Simulation summary

When a defect pair of interstitial H and interstitial H in hafnium dioxide [Pca2₁, No. 29] (lowest-energy configuration for each charge state) is calculated with DD-r²SCAN (remark: the pair may not be bound; not checked against measurements), the transition level above valence band (+2/0) is 4.22 eV, the pressure coefficient of the transition level's height above the valence band (+2/0) is 6 meV/GPa and the pressure coefficient of the transition level's depth below the conduction band (+2/0) is 6 meV/GPa.